We ran GGA-PBEsol on CaNiSn2Ge (I4mm) and found that its incompressibility is 73 GPa. We ran SCAN+rVV10 on Ni3Ga2Zn (P-3m1) and found that its computed band gap is 0.00 eV. When Pb4Sn2S2Te3Se (C2) is calculated with HSE, the cell volume per atom is 30.6 Å3/atom. We ran r2SCAN+D3(BJ)-ATM on CeSnO4 (P4/mmm) (-1.5% biaxial strain in the (001) plane) and found that its cell volume per atom is 11.9 Å3/atom.